Computed values

SrMnO3 (I4/mcm, #140), at the lattice parameters of CaMnO3
functional: PBE
max. atomic spin moment ms: 2.455 μB
measured: unstrained SrMnO3 (cubic, Pm-3m): ordered moment = 2.6 μB (for Mn, 77 K)

YNdO3 (P3m1, #156), under 2 GPa
functional: PBE
net magnetic moment μ: 0.60 μB/atom

t-HfO2, +1.5% uniaxial deformation along [100]
functional: HSE06@PBE
computed direct gap Eg,dir: 6.449 eV
measured: unstrained HfO2 (phase not stated): smallest direct gap = 5.9 eV

GaAl2 (P-3m1, #164)
functional: PBEsol
lowest ω_opt(Γ) (< 0 if imaginary): 70.36 cm-1